Calculated properties

At the DFT-r2SCAN level, Ba4Pb3O10 (I4/mmm) shows an average volume per atom of 16.6 Å³/atom.
At the PET-OMat-S (machine-learned potential) level, orthorhombic In2S2Te (Immm, #71) shows an average volume per atom of 28.3 Å³/atom.